First-principles data

compound, symmetry, theory, ΔEf [eV atom⁻¹]
Ge2ON2, Cc, r²SCAN, -0.59
AlCu2Hf2InRh2, P-4m2, r²SCAN, -0.59
C4H8Cd3N6O10S2, P2_1/c, r2SCAN+rVV10, -0.78
Sr2Zn4Ge3Bi, P-4m2, r²SCAN, -0.37